Q: What does HSE06 on r²SCAN geometries give for an In atom (neighbours O at 2.05, 2.10, 2.12, 2.15 and 2.25 Å; nearest metal Ga at 3.02 Å; 2.12 Å from the defect) at an O vacancy (charge +2; the missing O was bonded to 1 In, 1 Ga and 2 Zn; nearest metals Ga at 1.9 Å, In at 2.1 Å, Zn at 2.5 Å, Zn at 2.5 Å and In at 3.7 Å) in amorphous InGaZnO4 (cooled at 3 K/ps) (remark: such values missed their lab check, which had only other elements; a learned potential made the glass)?
A: The quadrupole coupling C_Q of ¹¹⁵In is -118 MHz and the field-gradient asymmetry η is 0.44.